Calculated properties

Within HSE06, LiTaO₂ [P6₃/mmc, No. 194] (temperature: 300) is found to have an orientation-averaged phonon thermal conductivity at 300 K excluding phonon-isotope scattering (BTE with the HSE06 hybrid functional) of 23.30 W/(m·K), a fraction of the scattering of heat-carrying phonons arising from four-phonon (4ph) processes in an HSE06 Boltzmann transport calculation at 300 K of 11.7 % and a phonon mean-free-path at a normalised accumulated thermal conductivity of 0.5 at 300 K (Peierls–Boltzmann equation, HSE06) of 36.7 nm.
Within HSE06, RuOsIr₄Zn₂Ga₄Ge₄ [Pnn2, No. 34] (temperature: 300) (remark: k-mesh untested) is found to have an orientation-averaged phonon thermal conductivity at 300 K excluding phonon-isotope scattering (BTE with the HSE06 hybrid functional) of 1.67 W/(m·K).
Mg₂Be₄CO₄ [I4/mmm, No. 139] (temperature: 300) was studied in HSE06, where its orientation-averaged phonon thermal conductivity at 300 K excluding phonon-isotope scattering (BTE with the HSE06 hybrid functional) equals 28.97 W/(m·K), its fraction of the scattering of heat-carrying phonons arising from four-phonon (4ph) processes in an HSE06 Boltzmann transport calculation at 300 K equals 7.1 % and its phonon mean-free-path at a normalised accumulated thermal conductivity of 0.5 at 300 K (Peierls–Boltzmann equation, HSE06) equals 37.3 nm.
MgIn₂P₁₂N₂₂ [Pm, No. 6] (temperature: 300) was studied in HSE06, where its orientation-averaged phonon thermal conductivity at 300 K excluding phonon-isotope scattering (BTE with the HSE06 hybrid functional) equals 20.81 W/(m·K), its fraction of the scattering of heat-carrying phonons arising from four-phonon (4ph) processes in an HSE06 Boltzmann transport calculation at 300 K equals 2.9 % and its phonon mean-free-path at a normalised accumulated thermal conductivity of 0.5 at 300 K (Peierls–Boltzmann equation, HSE06) equals 271.8 nm.